First-principles data

Within transition-state theory with Eckart tunneling on PBE0-D3(BJ)//ωB97X-D3(BJ), the gas-phase insertion reaction of SiF2 with SiH(CH3)3 giving CH3SiH(CH3)SiF2CH3 (remark: the same calculation in ωB97M-V missed its lab check on rates; may be far slower at low pressure) is found to have a log10 of the high-pressure-limit rate constant (cm³ molecule⁻¹ s⁻¹) at 100 °C of -30.1, a log10 of the high-pressure-limit rate constant (cm³ molecule⁻¹ s⁻¹) at 200 °C of -26.8, a log10 of the high-pressure-limit rate constant (cm³ molecule⁻¹ s⁻¹) at 300 °C of -24.7 and a log10 of the high-pressure-limit rate constant (cm³ molecule⁻¹ s⁻¹) at 400 °C of -23.2. A surface Al atom (bonded to 3 N, and to Cl of the adsorbate; 0.1 Å below the adsorbate-free surface's top heavy atom; one of 3 alike) beside reacted Si2Cl6 (split into Cl4Si2 (on Al and N) and 2 × Cl (on Al)) on AlN(10-10) (clean surface) (coverage 1.08 × 10¹⁴ cm⁻²) was studied in PBEsol ΔSCF on r2SCAN+rVV10 geometries (remark: its lab check passed, but had no case like this; other products may be lower), where its XPS chemical shift of Al 2p3/2 from the substrate component equals 0.54 eV. Within r²SCAN, an In atom (bonded to 5 O; 3.28 Å from the defect) at an O vacancy (charge +2; the missing O was bonded to 2 In and 1 Ga; nearest metals Ga at 1.3 Å, In at 2.4 Å, In at 2.5 Å, Zn at 2.9 Å and In at 3.3 Å) in amorphous In-Ga-Zn oxide (In:Ga:Zn = 10:1:1) (remark: not checked against measurements; a learned potential made the glass; includes a lasting rearrangement of the glass; without the cell's charged background, about 0.2 eV higher per unit of positive charge; with the core hole its sign may differ) is found to have an initial-state chemical shift of the In 1s binding energy from its mean in the defect-free film of -0.20 eV and an initial-state ΔBE(In 1s) vs. the same atom without the defect of 0.03 eV. Within r²SCAN, a Zn atom (bonded to 4 O at 1.97 to 2.00 Å) in amorphous In-Zn mixed oxide with a molar In-to-Zn ratio of 1:2 (sample 5, generated by quenching, no defect introduced) (remark: such values missed their lab check; a learned potential made the glass) is found to have a ⁶⁷Zn C_Q of 16.7 MHz and a η (EFG) of 0.84. Within r2SCAN on r2SCAN+rVV10 geometries, a free-standing (101) film of 3 cation layers cut from tetragonal (P42/nmc) Hf0.5Zr0.5O2 (indexed on a 3.6 × 3.6 × 5.2 Å cell, Hf and Zr in alternate planes, with 4 × (O replaced by 2 F) on each face per 45 Å² cell) (remark: not checked against measurements; it may have no barrier to the lower form; only metastable) is found to have a surface energy per unit area (mean of both faces, relative to the crystal and free HF and H2O at 0 K) of -0.8 J m⁻², an energy with respect to the bulk monoclinic (P21/c) phase and isolated HF and H2O molecules at 0 K of -273.1 meV per cation and an abs(E_vac(top face) − E_vac(bottom face)) of 0.05 eV. A surface O atom (bonded to H and Zn; accepting an H bond from O; 0.6 Å above the adsorbate-free surface's top heavy atom) beside intact adsorbed Si2H6 on hydroxylated (0001) slab of wurtzite ZnO (bridging OH: 5.6 nm⁻²) (coverage 0.92 × 10¹⁴ cm⁻²) was studied in r2SCAN on r2SCAN+rVV10 geometries (remark: the slab has an unscreened polarization field; at best metastable, as a reacted form is lower; a bond of the surface opens), where its ground-state q_Bader(O) equals -1.30 e and its Bader atomic charge q(O) in the core-hole final state, hole charge counted equals -0.80 e. Within RPBE//rev-vdW-DF2, the reaction SiH3Cl* → SiH3* + Cl* on Si-terminated IrSi(011) (axes b < a < c) precovered with 2.5 CH2CHCH2 per nm² (1.57 nm² cell) (remark: not checked against measurements) is found to have a surface reaction energy ΔE, each adsorbate in its own cell of -1.01 eV. A Ga atom (bonded to 4 O; to 5 O without the defect; 3.56 Å from the defect) at an O vacancy holding one H (charge -1; as H on metal; the missing O was bonded to 2 Ga and 1 Zn; nearest metals Ga at 1.3 Å, Ga at 1.7 Å, Zn at 2.1 Å, Ga at 3.0 Å and Ga at 3.5 Å) in amorphous 1:4:1 indium-gallium-zinc oxide was studied in HSE06 on r2SCAN geometries (remark: such values missed their lab check; a learned potential made the glass; metals trap two of the electrons, and in HSE06 such forms are almost never as stable as charge +1), where its nuclear quadrupole coupling constant C_Q of ⁷¹Ga equals 11.9 MHz.